Calculated properties

formula  space group  case  theory  remark  result
TiTaNi4  F-43m  -  DFT (PBE)  doubtful  spin polarisation near the Fermi level 7.78 %
Cr<sub>3</sub>VB<sub>3</sub>C  Amm2  (010) surface, 4.4 Å thin film  DFT (PBEsol)  doubtful  D(E) averaged from about 0.2 eV below to about 0.2 eV above E<sub>F</sub> 1.030 states/eV per atom
PbCa  P4/mmm  -  DFT (PBE)  doubtful: the cell and its end members may not have kept one structure  alloy formation energy referenced to the Fm-3m phases of calcium and lead -533.6 meV atom⁻¹
HfSiC<sub>2</sub>  R3m  neutral V<sub>Si</sub>, 28-atom supercell, referenced to the pure elements  DFT (PBE)  doubtful: it includes the strain energy of another functional's geometry  E<sub>f</sub> 6.82 eV
K<sub>2</sub>S (potassium sulphide)  Fm-3m  (111) surface, 12.7 Å thin film  DFT (PBE)  -  electron affinity (EA) 1.14 eV
NiCoGeSi  -  (001)-cut slab, thickness t ≈ 9 Å (ordered-cell indices), Ru substitution at the outermost Co sites  DFT (PBEsol)  -  average nearest-neighbour interatomic distance 2.351 Å; z<sub>max</sub> − z<sub>min</sub> of the atomic positions 8.170 Å; distance from a substituent to the closest unsubstituted atom of the slab 2.369 Å
CSi<sub>4</sub>  C2/m  -  DFT (r2SCAN)  -  D(E) averaged from about 0.2 eV below to about 0.2 eV above E<sub>F</sub> 0.060 states/eV per atom
Ta5NbN6  Pm  neutral Nb-on-Ta antisite (site 5 of 5), 24-atom cell, from the pure elements  DFT (r2SCAN)  -  E<sub>f</sub> 0.02 eV
In<sub>2</sub>TlNaC<sub>2</sub>  P-6m2  Zn<sub>Tl</sub>, substitution level 1/4  DFT (PBEsol)  -  unit-cell edge length a 3.692 Å; cell parameter along the c axis 9.935 Å; average nearest-neighbor distance at the 18-coordinate dopant site 3.542 Å; volumetric strain based on volume per atom -1.069 %
NiCo<sub>3</sub>Si<sub>8</sub>  Cmmm  Ge<sub>Si</sub> (next to 2 Co and 2 Ni), doped with 6.25% germanium  DFT (PBEsol)  -  unit-cell edge length a 7.551 Å; unit cell dimension b 10.68 Å; cell parameter along the c axis 3.774 Å; average nearest-neighbor distance at the 4-coordinate dopant site 2.343 Å; volumetric strain based on volume per atom 0.958 %
Ti<sub>2</sub>C (dititanium carbide)  Fd-3m  (001) surface, 6.4 Å thin film  DFT (PBEsol)  -  work function Φ 3.87 eV
NaAuPb  Fmmm  -  DFT (PBEsol)  -  D(E) averaged from about 0.2 eV below to about 0.2 eV above E<sub>F</sub> 0.345 states/eV per atom